We ran r2SCAN on the (0 0 1) surface of layered perovskite NaLaTiO4 and found that its γ_surf is 0.45 J m-2. When VMo7PdAu3 (#10) is calculated with r2SCAN, the volume is 15.8 Å^3/atom. We ran r2SCAN on Li15Au17 (Fm-3m) and found that its calculated density is 11.89 g/cm^3, its formation energy ΔE_cp relative to the most competing phases is 13 meV atom⁻¹, its cohesive energy E_c is 3.06 eV atom⁻¹ and its total density of states (TDOS) at E_F is 0.19 per eV per atom. We ran the study of a defect (r²SCAN+rVV10, against HSE06's band edges) on interstitial hydrogen (H(i)) in AgInI2 (#140) and found that its energy of formation of the defect with the Fermi energy at the gap centre, in the growth limit that favours it is 1.97 eV and its formation energy of H_i⁺ at the VBM is 1.48 eV. When Ni3AuGe4 (Pm) is calculated with r2SCAN, the shear modulus is 28 GPa and the tensile modulus is 78 GPa. When Nd4Ni4In (#71) is calculated with r2SCAN, the B_0 is 67 GPa. When the (3 1 0) surface of Cu7Ge2 (#12) is calculated with the study of adsorption in HSE06+D4 (starting from r²SCAN's structures), the hydrogen adsorption energy E_ads at the HSE06-D4 level is -0.42 eV, the sulfur adsorption energy E_ads at the HSE06-D4 level is -1.19 eV and the E_ads(H) − E_ads(S) (HSE06+D4) is 0.77 eV. We ran r²SCANh on LaSmO3 (#164) and found that its ΔH_f is -3.72 eV atom⁻¹. We ran r2SCAN on Ba18Y11RhMo6O54 (#2) and found that its ΔH_f is -3.11 eV atom⁻¹. When Sc7In3S12 (#11) is calculated with r²SCAN+rVV10, the ΔH_f is -1.83 eV atom⁻¹. We ran r²SCAN+rVV10, against HSE06's band edges on interstitial hydrogen (H(i)) in Ca2MgSnTe4 (#166) and found that its position of the defect's donor level below E_CBM is 1.40 eV, its acceptor level position above E_v is 0.41 eV, its ionization energy of the deepest defect level, measured from the nearer band edge is 0.41 eV and its formation energy of H_i⁺ at the VBM is 1.61 eV. We ran HSE06 on NaGaSiO4 (#173) and found that its computed minimum direct band gap is 5.86 eV. We ran r²SCAN+rVV10 on the (10-10) surface of RaTiO3 (R3m) and found that its γ_surf is 1.04 J m-2. When SrYScHf2N5 (#160) is calculated with r2SCAN, the volume is 13.2 Å^3/atom. We ran r2SCAN on the (01-15) surface of ScNbFe3Ni (#160) and found that its γ_surf is 2.32 J m-2. We ran r²SCAN+rVV10 on BaPdGa6 (#123) and found that its shear modulus is 35 GPa and its tensile modulus is 91 GPa.